{"compound": "zircon (ZrSiO4)", "system": "Zr vacancy, charge -4, atom: Zr with 8 O at 1.97 to 2.45 Å, 3.5 Å from the defect", "method": "DFT (r2SCAN)", "net Bader charge on Zr in the ground state [e]": 2.72, "Zr Bader charge variation ΔQ with respect to the perfect lattice [e]": -0.03}
{"compound": "TiN", "space_group": "Fm-3m", "system": "interstitial Ta", "method": "optB86b-vdW on r2SCAN geometries", "remark": "not checked against measurements; it pushes an atom of Ti off its site", "heat of solution of Ta from bulk tantalum [eV]": 9.92}
{"compound": "CHC overlayer on RhAl(110) with both Al and Rh exposed", "system": "supercell area of 1.01 nm²", "method": "rev-vdW-DF2", "remark": "the surface itself rearranges; at best metastable in rev-vdW-DF2", "eΦ at an adsorbate coverage of 10.9 per nm² [eV]": 2.83, "adsorbate Bader charge, averaged over the adlayer, at 10.9 adsorbates/nm² [e]": -0.79}
{"compound": "HfAl2O5 in the amorphous state", "system": "reaction Al-O + NH3 → Al-NH2 + H-O of one molecule with one Al-O bond, one scissile bond of 1.8 Å selected for a low-lying transition state, with 4 O around the target Al and 3 Al around the leaving O, whose other bonds are at 120° and 131° to it", "method": "r2SCAN+rVV10", "remark": "this method missed its lab check on reaction energies; a learned potential made the glass; other bonds change too; the search is unsure in glasses with a metal; includes a lasting rearrangement of the glass", "reaction Gibbs energy at 25 °C and 1 bar partial pressure of each gas [eV]": 0.49, "reaction Gibbs energy at 400 °C and 1 bar partial pressure of each gas [eV]": 1.15, "reaction Gibbs energy at 900 °C and 1 bar partial pressure of each gas [eV]": 1.99}
{"compound": "an adlayer of NO on Si-terminated NbSi2(10-12)", "system": "1.53 nm² cell", "method": "rev-vdW-DF2", "remark": "the surface itself rearranges; at best metastable in rev-vdW-DF2", "eΦ at an adsorbate coverage of 0.7 per nm² [eV]": 5.01, "adsorbate Bader charge, averaged over the adlayer, at 0.7 adsorbates/nm² [e]": -1.68, "eΦ at an adsorbate coverage of 2.6 per nm² [eV]": 5.04, "adsorbate Bader charge, averaged over the adlayer, at 2.6 adsorbates/nm² [e]": -1.78, "eΦ at an adsorbate coverage of 7.2 per nm² [eV]": 5.67, "adsorbate Bader charge, averaged over the adlayer, at 7.2 adsorbates/nm² [e]": -1.86}
{"compound": "pristine MgO(100)", "system": "Cl atom (bonded to Si; one of 3 alike) of intact adsorbed Si2Cl6, surface coverage 0.71 nm⁻²", "method": "PBEsol ΔSCF on r2SCAN+rVV10 geometries", "remark": "not checked against measurements; a bond of the surface opens", "ΔBE(Cl 2p3/2) vs. Cl bonded to Si in Si2Cl6(g) [eV]": -2.11}
{"compound": "gas-phase reaction InCl3(CO) → InCl3 + CO", "method": "ωB97M-V//PBE0-D3(BJ)", "remark": "this method missed its lab check", "bond dissociation enthalpy (BDE) at 298 K [kJ/mol]": 31.6, "reaction Gibbs free energy at 298 K and 1 bar [kJ/mol]": -5, "reaction Gibbs free energy at 500 K and 1 bar [kJ/mol]": -32, "reaction Gibbs free energy at 700 K and 1 bar [kJ/mol]": -58}
{"compound": "low-density a-InGaZnO4 model with ρ = 5.24 g·cm⁻³", "system": "O atom (bonded to 1 In and 2 Ga; 3.26 Å from the defect) at interstitial H (charge -1; as a hydroxyl; nearest metals Ga at 2.4 Å, Zn at 2.5 Å, Zn at 2.5 Å, In at 2.6 Å and In at 3.1 Å)", "method": "DFT (r2SCAN)", "remark": "not checked against measurements; a learned potential made the glass; metals trap two of the electrons, and in HSE06 such forms are almost never as stable as charge +1; includes a lasting rearrangement of the glass; without the cell's charged background, about 0.2 eV higher per unit of positive charge; with the core hole its sign may differ", "initial-state ΔBE(O 1s) vs. the O mean in the defect-free film [eV]": 0.25, "initial-state ΔBE(O 1s) vs. the same atom without the defect [eV]": -0.09}